Computed values

* Mg₂Pb₃S₃Se₂ in R3m, (112̄0) surface, 6.0 Å thick film: hybrid DFT (HSE06) calculated smallest direct gap 0.927 eV
* Ba₂LaTaO₆ in C2/m, point defect P_{O} (4-fold site), 1 out of 24: DFT (r2SCAN) unit cell dimension a 10.64 angstrom, cell length b 6.214 angstrom, lattice constant c 6.241 angstrom, average nearest-neighbor distance at the doped site 2.502 angstrom, relative variation of the volume per atom 2.131 %
* SiO2 in P6322, H substituting for O (site 1 of 2), 1 in 24: TASK M_tot per cell 1.004 Bohr magnetons, maximum spin magnetic moment on a single atom 0.241 Bohr magnetons
* Ca₂Pt₄AuSn₃ in C222, point defect Zn_{Sn} (5-fold site), 1 out of 9: r2SCAN+SOC N(E) within ~0.4 eV of E_F 0.413 states/eV per atom